First-principles data

optB88-vdW//r2SCAN+rVV10 gives the reaction O-[C3H9Si]* + RuCp2 → O-Ru(C5H5)* + [C3H9Si]C5H5 (RuCp2 = bis(cyclopentadienyl)ruthenium) at a full inhibitor layer of (dimethylamino)trimethylsilane (bound by SiMe3(NMe2) + H* → SiC3H9* + C2H7N; 2.8 per nm²), less one molecule per cell, on a-SiO2 slab with 4.1 surface OH per nm² (A = 1.45 nm² per cell) (remark: not checked against measurements; one patch of a glass that a learned potential made; the slab has a lower form) an energy change of reaction from isolated reactants to adsorbed products of 1.82 eV and an overall reaction energy, separated reactants to separated products of 3.11 eV. PBE0-D3(BJ)//ωB97X-D3(BJ) predicts that the gas-phase dissociative electron attachment e⁻ + 4-CF3C6H4NH2 → C7H6F2N (SMILES Nc1ccc([C](F)F)cc1) + F⁻ (parent molecule: 4-(trifluoromethyl)aniline) (remark: not checked against measurements) has a 0 K thermochemical threshold energy of 1.69 eV. CCSD(T)//ωB97X-D3(BJ) gives the gas-phase ion-pair formation e⁻ + SiMe(OSiH3) → Si(OSiH3)⁺ + CH3⁻ + e⁻ (remark: not checked against measurements) a 0 K thermochemical threshold energy of 9.32 eV. rev-vdW-DF2 gives SiCl3CH2CHCH2 on Ni-terminated δ-Ni2Si(100), axes b < a < c a ΔE_ZPE,ads of 0.03 eV, a q_Bader(ads) of -0.12 e, a Δφ on adsorption at 1.05 nm² per adsorbate of -0.45 eV and a highest harmonic vibrational frequency of the adsorbate of 3116 cm-1. rev-vdW-DF2 gives CO* on N-precovered Mo(321), 10.8 N nm⁻² (in-plane cell area 1.11 nm²) (remark: this method missed its lab check on clean surfaces; the surface itself rearranges; the layer rearranges into a lower form than its reference; the search may have missed a lower arrangement of the layer) a chemisorption or physisorption energy (negative if bound) of -1.65 eV and a coverage-induced change in adsorption energy from the clean surface (positive if weaker) of 0.58 eV. DD-PBE0 on HSE06 geometries gives a nearest-neighbor F(O)–Li(Zn) pair in InGaZnO4 [P2/m] (Ga and Zn ordered in rows, charge +2, spin 1, on the O site with 3 In and 1 Zn at a mean 2.12 Å, about C1 symmetry) a total net spin on fluorine atoms of 0.01 electrons, a total net spin on gallium atoms of -0.04 electrons, a total net spin on indium atoms of -0.01 electrons, a total net spin on lithium atoms of -0.01 electrons, a total net spin on oxygen atoms of 2.03 electrons and a total net spin on zinc atoms of 0.01 electrons. r2SCAN-D4//ωB97X-D3(BJ) gives electron-impact production of Cl⁺ from gaseous FeCl with neutral Fe and 2 free electrons in the final state (remark: not checked against measurements; a ground state's spin is unsure) a 0 K thermochemical threshold energy of 16.92 eV. RPBE//rev-vdW-DF2 gives SiH2(CH3)2* on Cu(111) (remark: the same calculation in rev-vdW-DF2 missed its lab check) a chemisorption or physisorption energy (negative if bound) of 0.42 eV and a formation energy w.r.t. CH4(g) + SiH4(g) + H2(g) of 1.07 eV. HSE06 ΔSCF on r2SCAN+rVV10 geometries gives an N atom (bonded to 2 C and Hf) of intact adsorbed HfCp(NMe2)3 on bare Si(100) p(2×2) surface with tilted dimers (surface coverage 0.85 nm⁻²) (remark: not checked against measurements; partly dissociated, with a bond stretched by over 18%) a nitrogen 1s binding energy relative to that of N bonded to 2 C and one Hf in cyclopentadienyl tris(dimethylamino)hafnium vapour of 0.32 eV. PBEsol on HSE06 geometries predicts that interstitial H (charge -1; 0.7 Å into the amorphous SiO2 from the interface at the C face (000-1) of 4H-SiC; nearest its centre are H at 0.0 Å, O at 1.0 Å and C at 1.6 Å) in a stack of SiO2/4H-SiC structure (polar faces) after nitridation (remark: atoms' shifts narrowly missed their lab check; one small model of the interface; the H stays a proton, with its electrons on the stack's own atoms) has an initial-state O 1s BE with the defect minus that without it, for one atom 1.0 Å from the defect center of -2.18 eV, an initial-state C 1s BE with the defect minus that without it, for one atom 1.6 Å from the defect center of -3.48 eV, an initial-state Si 2p BE with the defect minus that without it, for one atom 2.3 Å from the defect center of -1.29 eV, an initial-state Si 2p BE with the defect minus that without it, for one atom 2.5 Å from the defect center of -0.61 eV, an initial-state Si 2p BE with the defect minus that without it, for one atom 2.8 Å from the defect center of -0.84 eV and an initial-state O 1s BE with the defect minus that without it, for one atom 2.8 Å from the defect center of -0.54 eV. HSE06 on r2SCAN+rVV10 geometries gives Al_Zr–V_O pair at the 180° (100) DW in polar o-phase ZrO2 (Pca2_1) (with the tetragonal pattern reversed and the polar layers in register, charge +1, defect at (0, 0, 0) and (0.25, -0.25, 0.25) of the non-polar parent's cell, 3-fold O site, one defect per 51 Å² of wall) (remark: not checked against measurements; the defect changes its form as the wall passes; a layer can be half reversed, so the wall's places are only nominal; uncorrected for its images' field, which can attract the wall) a binding energy between defect and domain wall, Eb > 0 for attraction of 1.122 eV. LAK + defect scattering theory predicts that V(Ta) in Ta [Im-3m] has a residual resistivity increase per at.% of defects, dilute limit of 7.65 μΩ cm per at.%. HSE06 on r2SCAN+rVV10 geometries gives a freestanding (110)-oriented Hf0.5Zr0.5O2 thin film 8 cation layers thick, cut from the ferroelectric orthorhombic Pca2_1 phase (alternating hafnium and zirconium planes, polar along c, strained -3% in both in-plane directions, both faces bare) (remark: not checked against measurements; it may have no barrier to the lower form; only metastable) a surface formation energy (mean of both faces, relative to the equally strained crystal) of 1.75 J m⁻², an energy relative to the unstrained bulk monoclinic (P21/c) phase of 629.1 meV per cation and a magnitude of the vacuum-level step across the film of 0.00 eV. transition-state theory on optB88-vdW//r2SCAN+rVV10 gives the reaction O-H* + MoO2Cl2 → O-MoO2Cl* + HCl at a full inhibitor layer of butylphosphonic acid (bound by BuPO3H2 + OH* → PC4H10O3* + H2O; 3.4 per nm²) on a-TiO2 slab with 4.1 surface OH per nm² (in-plane cell area 1.46 nm², pressure of the gas 10 Pa) (remark: not checked against measurements; a higher saddle may lie on the way; an unconfirmed saddle; one patch of a glass that a learned potential made; with estimated vibrations) a log k (base 10, k in s⁻¹) for the surface reaction from the adsorbed state at 400 °C of -8.9. r2SCAN+rVV10//PBE0-D3(BJ) gives the gas-phase reaction Al(MeCp)Cl2 → Al(MeCp)Cl + Cl (remark: not checked against measurements) a reaction enthalpy at 298 K of 466.1 kJ mol⁻¹. LDA on r2SCAN geometries gives the (4,1) SF on the (0001) plane of SiC [P6_3mc] (4H polytype, Zhdanov symbol read in the direction of the Si-terminated face) a fault-induced potential step ΔV (electron potential energy), crossing towards the cation face of -0.064 eV. rev-vdW-DF2//r2SCAN+rVV10 gives F/AlN(10-10) with 19.4 F atoms nm⁻² adsorbed on the originally clean surface (surface area of 0.93 nm² per cell) (remark: a rebuilt layer, which a real surface needn't reach) a vacuum level shift relative to the unmodified surface, referenced to the electrostatic potential deep in the slab of 2.17 eV. scalar-relativistic Hartree-Fock predicts that an isolated pair of neutral S and Sr atoms (lowest electronic state found, head-on collision, by centre-of-mass energy) (remark: not checked against measurements) has a r_min at 1 eV of 2.009 Å, a r_min at 3 eV of 1.896 Å, a r_min at 10 eV of 1.664 Å, a r_min at 30 eV of 1.371 Å, a r_min at 100 eV of 1.062 Å and a r_min at 300 eV of 0.785 Å. scalar-relativistic r2SCAN gives a single gas-phase pair of neutral Ar and K atoms (lowest-lying state found, measured from the free-atom dissociation limit) (remark: not checked against measurements) an interaction energy at a separation of 0.15 Å of 11829.2 eV, an interaction energy at a separation of 0.2 Å of 6799.3 eV, an interaction energy at a separation of 0.25 Å of 4357.7 eV, an interaction energy at a separation of 0.3 Å of 2971.0 eV, an interaction energy at a separation of 0.35 Å of 2045.2 eV and an interaction energy at a separation of 0.4 Å of 1455.2 eV. HSE06 (relaxed in HSE06) gives one added water molecule (whole or as two hydroxyls) in amorphous In-Ga-Zn oxide (In:Ga:Zn = 4:1:1) (mean over sites beside voids, Fermi level at the conduction band minimum, against water vapour) (remark: a learned potential made the glass; not checked against measurements, and a related check on crystals missed; without dispersion) a formation energy (charge 0, as two hydroxyls) of -1.14 eV and a formation energy (charge 0, as a whole molecule) of -0.48 eV. DFT-PBEsol gives N at the (11-24)[1-100] symmetric tilt grain boundary of hcp Ru (0.65 nm² per solute atom) (remark: only its sign in r2SCAN was checked against measurements) a Δ(2γ_int) per solute atom in the Rice-Wang model, solute at its most stable site on either fracture surface (negative = embrittling) of -0.95 eV. DFT-HSE06 predicts that Cu on In's site in zinc-blende InP [F-43m] (in its lowest form at each charge) has a change in defect formation energy at -1.5% volumetric strain under hydrostatic deformation, charge state 0 of -110 meV, a change in defect formation energy at +1.5% volumetric strain under hydrostatic deformation, charge state 0 of 102 meV, a ΔEf at -2% biaxial strain in the (001) plane, lowest-energy defect orientation, q = 0 of -276 meV, a ΔEf at +2% biaxial strain in the (001) plane, lowest-energy defect orientation, q = 0 of 59 meV, a strain-induced shift in formation energy for the lowest-energy defect orientation, uniaxial stress along [110], -1% strain, q = 0 of -61 meV and a strain-induced shift in formation energy for the lowest-energy defect orientation, uniaxial stress along [110], +1% strain, q = 0 of -11 meV. DFT-r2SCAN predicts that He migration by the interstitial mechanism in diamond-cubic Ge [Fd-3m] (path: the lowest for long-range travel, charge 0) has a migration energy barrier of 0.62 eV. optB88-vdW//rev-vdW-DF2 predicts that Al(N(CH3)3) adsorbed on Al/Sc-terminated Al3Sc(111) (remark: the same calculation in rev-vdW-DF2 missed its lab check) has a formation energy ΔEf with respect to solid aluminum and gaseous CH4, NH3 and H2 of 1.49 eV.